crystal  space group  system  theory  remark  result
BaPtSi3  I4mm  Rb substituting for Ba, 1 in 5  r2SCAN meta-GGA  -  density of states within about 0.4 eV of the Fermi level 0.315 states/eV per atom
SrFCl  P63/mmc  (11-20) surface, 4.1 Å film  PBE+D3  -  electron affinity 1.4 eV
silica (SiO2)  -  film, in (001) orientation,, ~8 Å thick, outermost Si replaced by Ge  HSE06 hybrid DFT  -  ionization potential 7.6 eV
platinum diselenide (PtSe2)  -  In-for-Pt substitution (InPt) in a sheet, doped with 14.3% indium  DFT (PBEsol)  -  work function 5.7 eV
Nb3Sr2BaO9  P-3m1  -  DFT (PBEsol)  -  density of states within about 0.4 eV of the Fermi level 0.237 states/eV per atom; energy of mixing from SrNbO3 and BaNbO3 in the Pm-3m structure 1.568 meV/atom
SnSi2S2O4  P1  -  DFT (PBEsol)  -  mean distance from S to its nearest neighbour 2.142 Å
delafossite CoPdO2  R-3m  neutral Pd-site vacancy (VPd), 28-atom host supercell  r2SCAN meta-GGA  doubtful  density of states within about 0.4 eV of the Fermi level 0.281 states/eV per atom
Mn3Fe3SbP2  P-6  -  MACE-MPA-0 (machine-learned potential)  -  elastic Debye temperature 369.3 K
WMoS3Se  P3m1  neutral Se vacancy, 24-atom cell, from the pure elements  PBE+D3(BJ)  -  defect formation energy 2.7 eV
rock-salt titanium nitride  -  O-for-N substitution (ON), doped with 12.5% oxygen  DFT (PBEsol)  -  density of states within about 0.4 eV of the Fermi level 0.390 states/eV per atom
LiC  Immm  Ga-for-C substitution (GaC), -1.5% biaxial strain in the (100) plane, 1/16 doping  DFT (PBE)  doubtful: the moment doesn't fit the electron count, so bands are partly filled on this k-mesh  net spin moment of the cell 0.778 μB; largest spin moment on one atom 0.116 μB
WGeSi  I4mm  -  vdW-DF  doubtful: it includes the strain energy of another functional's geometry  energy of formation 0.2 eV per atom
GaIn3N4  Pm  -  PET-MAD-S 1.6 (machine-learned potential)  -  volume 14 Å³ per atom
ZnMgO2  R-3m  F-for-O substitution (FO), 1/14 substitution  LAK  doubtful: it includes the strain energy of another functional's geometry  substitution energy 1.4 eV
Ni7Pt  Fm-3m  Au substituting for Ni (next to 12 Ni), 14.3% Au  DFT (PBE)  -  lattice constant a 7.350 Å; mean distance from the doped site to its 12 nearest neighbours 2.599 Å; change in volume per atom 7.010 %
Ni2Cu3  -  (001) film, about 13 Å thick ({110} on the underlying cubic axes), with Ir for the outermost Ni  DFT (PBEsol)  -  work function 5.6 eV
PtSc2Li  Fm-3m  (110) surface plane, 4.6 Å thick film  r2SCAN meta-GGA  -  mean distance to the nearest neighbour 2.693 Å; distance between the film's outermost nuclei 2.705 Å; shortest distance between two atoms 2.610 Å
HCdOCl  P6_3mc  F-for-O substitution (FO), 1/8 substitution  r2SCAN meta-GGA  -  lattice constant a 3.733 Å; lattice constant c 10.32 Å; mean distance from the doped site to its nearest neighbour 0.998 Å; change in volume per atom 3.192 %
InAlPAs  R3m  -  r2SCAN meta-GGA  -  lattice constant a 4.095 Å; lattice constant c 20.02 Å
Ni2GeSi  Pmn2_1  (100) surface plane, 3.4 Å thick film  RPBE  -  density of states within about 0.2 eV of the Fermi level 0.688 states/eV per atom
In4Ga3AlN8  P3m1  neutral In vacancy (site 2 of 4), 48-atom cell  r2SCAN meta-GGA  -  net spin moment of the cell 3 μB; largest spin moment on one atom 0.619 μB
In4Sb3P  P-43m  -  PET-OMAD-S (machine-learned potential)  -  volume 32 Å³ per atom
Sn3SiS8  C2/m  sheet, 2 layers  r2SCAN+rVV10  -  calculated smallest direct gap 1.518 eV
InGaAsP  P3m1  (11-20) surface, 4.1 Å film  DFT-LDA  -  ionization potential 5.8 eV
epsilon-titanium monoxide  -  (10-10) surface plane, 7.3 Å thick film  DFT (PBE)  -  surface energy 1.9 J/m²
Sn5Mg2GeO8  Pm  -  WC  -  volume 15 Å³ per atom
TaP4  P4/mmm  -  DFT (PBEsol)  -  volume 16 Å³ per atom
GeZrO4  P2_1/m  (010) surface plane, 7.4 Å thick film  DFT (PBE)  -  mean distance to the nearest neighbour 1.860 Å; distance between the film's outermost nuclei 6.193 Å; shortest distance between two atoms 1.789 Å
SnSi2GeO8  Pm  -  rigid-ion Morse (force field)  -  highest zone-centre vibration of the computed cell 968.7 cm⁻¹; energy of mixing from SnSi3O8 and SnGe3O8 in the P2/m structure 5.376 meV/atom
W4S3Se5  P3m1  Cl-for-Se substitution (ClSe) (site 1 of 5), doped with 6.67% chlorine  PBE+D3(BJ)  doubtful  net spin moment of the cell 0.163 μB; largest spin moment on one atom 0.026 μB
TiPtSi  F-43m  (110) surface, 8.3 Å film  DFT (PBE)  -  electron affinity 4.1 eV
tungsten sulfoselenide (WSeS)  P-3m1  two-dimensional structure, 3L  optB88-vdW  doubtful  electron affinity 3.8 eV